Simulation summary

intermetallic Ti5Zn4Al (P4/mmm); PET-OMat-S (machine-learned potential); average volume per atom 15.7 Å³ per atom
As3Fr8Hg2P (Pm); PET-MAD-S 1.6 (machine-learned potential); average volume per atom 47.4 Å³ per atom